PBE run on NbVO5 (space group Pmn21, No. 31) finished: transverse speed of sound in a polycrystal = 3.186 km/s, elastic Debye temperature = 445.5 K
PBE run on 4H-silicon carbide(10-10), 5.3 Å thick hydrogen-passivated film finished: electron affinity = 1.85 eV